* NaCaScBr6 in Fdd2: r2SCAN+rVV10 crystal density 3.53 g/cc, energy relative to competing phases 19 meV atom⁻¹, cohesive energy per atom 3.84 eV per atom
* Rh overlayer on Ru/Ir(111) held at 50 °C: VASP (RPBE) normalized first moment of the d-projected DOS -1.87 eV, lowest swap energy with the first subsurface layer 0.42 eV, energy of CO adsorption -1.40 eV, CO–metal stretching vibration frequency in the atop geometry 464 cm⁻¹
* Sr2PtH6 in Cmce, #64: r2SCAN crystal density 5.75 g/cc, energy relative to competing phases -38 meV atom⁻¹, cohesive energy per atom 3.26 eV per atom
* (0001) AcAlSi surface in P-6m2, #187: r2SCAN surface energy σ 1.20 J m-2
* SrHBr (strontium hydride bromide) in P4/nmm, #129: r2SCAN+U, at the ground state's structure predicted position of the Eu(II) 5d state below the host CB edge 0.48 eV
* Li2MgO2 in P-3m1, #164, Li_Mg: the study of a defect (r2SCAN, against HSE06's band edges, with one trapped carrier's self-interaction removed) defect formation enthalpy at mid-gap E_F under the growth conditions most favourable to the defect -0.98 eV
* TlY2CuSe4 in R3m, #160, element: Cu, temperature: 600, vacancies: 0: PET-MAD, by classical dynamics (remark: an upper limit) log10 of the Cu tracer diffusivity (or its upper bound) at 600 K in the defect-free crystal from universal MLIP molecular dynamics -5.94 cm²/s, log₁₀ σ_ion of Cu (value or upper limit, 600 K, perfect crystal, uMLIP-MD) -1.78 S/cm
* LaMgSnSb in P4/nmm: r2SCAN crystal density 5.95 g/cc, energy relative to competing phases 75 meV atom⁻¹, cohesive energy per atom 3.64 eV per atom, DOS at E_F 0.27 per eV per atom
* LaCdI in R-3m: r2SCAN+rVV10 calculated bandgap energy 0.00 eV
* SrZn2As2 in P-3m1, interstitial H: r2SCAN, against HSE06's band edges donor CTL below the CB minimum 0.73 eV, acceptor level of interstitial hydrogen above the valence-band maximum 0.41 eV, distance of the deepest charge transition level from the closer band edge 0.41 eV
* (0 1 1) LuMgHfN3 surface in Imm2, #44: r2SCAN surface energy σ 1.85 J m-2
* Sr2InN in Pm: r2SCAN+rVV10 volume 26.3 A^3/atom
* Cu3Pt/Cu(111) slab strained by −2% and held at 150 °C: our DFT code (PBE) lowest swap energy with the first subsurface layer 0.21 eV, energy of CO adsorption -1.28 eV, vibrational frequency of the C–O stretch of CO on the atop site 2047 cm⁻¹
* Cr3Si-type Mo3Be: r2SCAN crystal density 8.79 g/cc, energy relative to competing phases 126 meV atom⁻¹, cohesive energy per atom 5.17 eV per atom, DOS at E_F 0.75 per eV per atom [lab value: density 8.425 g/cm³ (X-ray density)]
* WS2, doped with 10^20.65 cm⁻³ Nb, grown at 1100 °C with anion share 0.92: VASP (PBEsol with hybrid band edges) log₁₀ of the hole density in cm⁻³ 20.65, acceptor level above the valence band maximum 0.186 eV, log10 dopant solubility [cm^-3] 20.58, supersaturation of the dopant 0.0525 eV
* (1 1 0) Mo2AlB2 surface in P4/mbm, #127: PET-MAD, on structures that it relaxed and DFT didn't (remark: on the Mo side of (110), nearest to B and Mo) MLIP activation barrier E_a for dissociation of adsorbed N2 at MLIP-optimized geometries 1.33 eV, energy of the N2 dissociation transition state, optimised and evaluated with a machine-learned interatomic potential -0.23 eV, dissociative adsorption energy of N2 with fragments on neighboring sites, relaxed and evaluated with a machine-learned potential -2.21 eV